Simulation summary

Within GGA-PBE, SnPb3Se4 in Pm-3m (remark: doubtful: the cell and its end members may not have kept one structure) is found to have a mixing energy relative to PbSe and SnSe in the Fm-3m structure of 4.838 meV atom⁻¹.